Task: estimate the GFN1-xTB (tight binding) result for hexagonal Si1 Sn1 [P63mc].
Answer: minimum optical phonon frequency ω_min at the Γ point (imaginary modes negative) 25.16 cm-1

Task: estimate the DFT (PBE) result for rhombohedral In1 N4 Sc3 [R-3m] (ε_[1-100] = +1.2%, uniaxial).
Answer: calculated smallest valence-to-conduction band gap at the same k-point 1.631 eV